Simulation summary

With rev-vdW-DF2, we obtain for CH2 adsorbed on the Mo(110) surface with 2.3 preadsorbed Cp ligands per nm² (supercell area of 1.75 nm²) a nearest surface Mo distance from adsorbate C of 2.18 angstrom, a nearest surface Mo distance from adsorbate H of 1.98 angstrom and a r_max(C–H), adsorbate-internal bonds of 1.17 angstrom.